DFT results

According to ωB97M-V/SMD//B3LYP-D4, the aqueous reaction with reactants CH3C(O)OOH and Ge(OH)(GeH3)3 and products CH3COOH and Ge(OH)(GeH3)2(OGeH3) (undissociated solutes at 1 mol L⁻¹ in pure water, no explicit solvent molecules) (remark: checked against only a few measurements) has a Gibbs energy of reaction at 25 °C of -367.2 kJ/mol and an electronic energy of reaction of -372.5 kJ/mol.

According to LC-ωPBE-D3(BJ)/SMD//B3LYP-D4, the solution reaction HF + Zr(OH)3(OHf(OH)3) → HfF(OH)3 + Zr(OH)4 (solvent: water) (undissociated solutes at 1 mol L⁻¹ in pure water, no explicit solvent molecules) (remark: checked against only a few measurements; the continuum hydrates HF too weakly) has a Gibbs energy of reaction at 25 °C of -54.0 kJ/mol.

According to LC-ωPBE-D3(BJ)/SMD//B3LYP-D4, the aqueous reaction H3PO4 + Si2H6 → P(O)(OH)2(OSiH3) + SiH4 (undissociated molecules at 1 mol/L in pure water, no explicit solvent) (remark: checked against only a few measurements) has a Gibbs energy of reaction at 25 °C of -69.9 kJ/mol.

According to LC-ωPBE-D3(BJ)/SMD//B3LYP-D4, the aqueous reaction H3PO4 + SiH(OH)2(NHSiH3) → SiH3(NH2) + P(O)(OH)2(OSiH(OH)2) (undissociated molecules at 1 mol/L in pure water, no explicit solvent) (remark: checked against only a few measurements) has a Gibbs energy of reaction at 25 °C of -28.3 kJ/mol.

According to PBE0-D3(BJ)/SMD//B3LYP-D4, the aqueous-phase reaction NH3 + Si(CH3)3(OSi(OH)3) → Si(CH3)3(NH2) + Si(OH)4 (undissociated solutes at 1 mol L⁻¹ in pure water, no explicit solvent molecules) (remark: checked against only a few measurements) has a Gibbs energy of reaction at 25 °C of 55.5 kJ/mol.

At the LC-ωPBE-D3(BJ)/SMD//B3LYP-D4 level, the aqueous reaction with reactants H2O and SiH(SiH3)2(OSiH3) and products SiH(OH)(SiH3)(OSiH3) and SiH4 (undissociated solutes at 1 mol L⁻¹ in pure water, no explicit solvent molecules) (remark: checked against only a few measurements) shows a Gibbs energy of reaction at 25 °C of -94.9 kJ/mol.

At the DLPNO-CCSD(T)/CBS//B3LYP-D4 plus ωB97M-V/SMD solvation level, the aqueous reaction HCl + SiF3(NHSiH3) → SiF3Cl + SiH3(NH2) (undissociated molecules at 1 mol/L in pure water, no explicit solvent) (remark: checked against only a few measurements) shows a Gibbs energy of reaction at 25 °C of 1.8 kJ/mol.

At the ωB97M-V/SMD//B3LYP-D4 level, the aqueous reaction with reactants HCl and GeCl(OH)2(OGeH3) and products GeH3(OH) and GeCl2(OH)2 (undissociated solutes at 1 mol L⁻¹ in pure water, no explicit solvent molecules) (remark: checked against only a few measurements) shows a Gibbs energy of reaction at 25 °C of -25.4 kJ/mol and an electronic energy of reaction of -23.3 kJ/mol.